DFT results

- AsBGa3P3 in Amm2, on the lattice of Ga3BP3Sb: MGGAC calculated band gap 1.62 eV
- ordered Sc0.5In0.5N in R-3m, at 10 GPa: mBJ calculated band gap 2.78 eV
- MoCu2 in I4/mmm: HISS+SOC calculated band gap 0.00 eV
- GaAsS4 in I-4, on the lattice of InAsS4: optB88-vdW calculated band gap 1.94 eV
- At3Ba4BrH4 in I4mm: HSE06 hybrid DFT calculated band gap 3.77 eV
- NaMnO2 (sodium manganese dioxide) in P2/c: r2SCAN meta-GGA calculated band gap 1.74 eV
- Sn2S3 (tin sesquisulfide) in C2/m: HISS calculated band gap 0.83 eV [expt.: Sn2S3 (Pnma): band gap = 1.09 eV]
- CaO3Pd in P6322: DD-PBE0 calculated band gap 3.61 eV